Calculated properties

CHCCHCHCO(ads) → CCHCHCO(ads) + CH(ads) on Mo(110); optB88-vdW//rev-vdW-DF2 (remark: the same calculation in rev-vdW-DF2 missed its lab check); activation barrier from the adsorbed reactant: 0.82 eV
reaction N2H4* → NH2NH* + H* on Ru(0001) precovered with 0.6 cymene per nm², 1.59 nm² cell, cymene: p-cymene; RPBE//rev-vdW-DF2; activation barrier from the adsorbed reactant: 0.81 eV; reverse activation barrier from the separately adsorbed products: 1.46 eV